DFT results

Calculations on a single In adatom on the Mo(211) surface with r²SCAN+rVV10 (remark: this method missed its lab check on barriers; the program warned about an electronic state; the slab's magnetism may be an artefact) yield an activation energy for adatom exchange with a surface atom of 1.721 eV.